Cs2CuMnI3Cl3 in Fmm2
functional: DFT (r2SCAN)
mass per unit volume: 4.242 g cm⁻³
mean NN distance: 2.705 Å
lattice parameter a: 11.22 Å
length of lattice vector b: 11.36 Å
c-axis length: 10.70 Å
nearest-neighbor distance averaged over Cl atoms: 2.323 Å

YIn3Ir4O14 in R-3m
functional: DFT (PBEsol)
mass per unit volume: 9.403 g cm⁻³
mean NN distance: 2.020 Å
lattice parameter a: 7.035 Å
c-axis length: 17.63 Å
mean Y–neighbor distance (8 nearest neighbors): 2.385 Å
mean In–neighbor distance (8 nearest neighbors): 2.345 Å

La2Pd7PtAl6 in Pm
functional: DFT (r2SCAN)
mass per unit volume: 8.089 g cm⁻³
mean NN distance: 2.619 Å
lattice parameter a: 7.414 Å
length of lattice vector b: 4.278 Å
c-axis length: 9.264 Å
lattice angle β of the conventional cell: 105.4 deg

VSiGe in P3112
functional: DFT (r2SCAN)
mass per unit volume: 6.245 g cm⁻³
mean NN distance: 2.527 Å
lattice parameter a: 4.656 Å
c-axis length: 6.445 Å
mean Si–neighbor distance (10 nearest neighbors): 2.624 Å
mean Ge–neighbor distance (10 nearest neighbors): 2.626 Å

BaSr2CaZr2Ti2O12 in R3m
functional: DFT (r2SCAN)
mass per unit volume: 5.140 g cm⁻³
mean NN distance: 2.108 Å
lattice parameter a: 5.703 Å
c-axis length: 28.31 Å
mean Sr–neighbor distance (12 nearest neighbors): 2.850 Å
mean Ca–neighbor distance (12 nearest neighbors): 2.884 Å

Cu4Ag2PdIn3Sn2 in Pm
functional: DFT (r2SCAN)
mass per unit volume: 8.250 g cm⁻³
mean NN distance: 2.588 Å
lattice parameter a: 7.587 Å
length of lattice vector b: 4.389 Å
c-axis length: 14.21 Å
lattice angle β of the conventional cell: 99.72 deg

Li6Ba4TaNbN8 in C2
functional: hybrid DFT (HSE06)
mass per unit volume: 5.317 g cm⁻³
mean NN distance: 2.145 Å
lattice parameter a: 11.21 Å
length of lattice vector b: 5.638 Å
c-axis length: 11.02 Å
lattice angle β of the conventional cell: 118.9 deg

RbKZnSi in Amm2
functional: DFT (PBEsol)
mass per unit volume: 2.881 g cm⁻³
mean NN distance: 2.955 Å
lattice parameter a: 6.128 Å
length of lattice vector b: 10.57 Å
c-axis length: 7.761 Å
mean Si–neighbor distance (2 nearest neighbors): 2.355 Å

MnPd4Cu2Ni2 in Imm2
functional: DFT (PBEsol)
mass per unit volume: 10.47 g cm⁻³
mean NN distance: 2.535 Å
lattice parameter a: 3.738 Å
length of lattice vector b: 7.849 Å
c-axis length: 7.842 Å
mean Cu–neighbor distance (12 nearest neighbors): 2.616 Å

Nb2SnPb3 in Fdd2
functional: DFT (r2SCAN)
mass per unit volume: 10.74 g cm⁻³
mean NN distance: 2.944 Å
lattice parameter a: 5.769 Å
length of lattice vector b: 10.03 Å
c-axis length: 19.80 Å
mean Sn–neighbor distance (15 nearest neighbors): 3.446 Å

Sc4LiAg3Se8 in I-4
functional: hybrid DFT (HSE06)
mass per unit volume: 5.462 g cm⁻³
mean NN distance: 2.626 Å
lattice parameter a: 9.310 Å
c-axis length: 8.012 Å
mean Ag–neighbor distance (4 nearest neighbors): 2.654 Å
mean Li–neighbor distance (4 nearest neighbors): 2.537 Å

Zn2C2P3N in Cc
functional: hybrid DFT (HSE06)
mass per unit volume: 2.572 g cm⁻³
mean NN distance: 1.641 Å
lattice parameter a: 5.985 Å
length of lattice vector b: 14.30 Å
c-axis length: 8.176 Å
lattice angle β of the conventional cell: 105.0 deg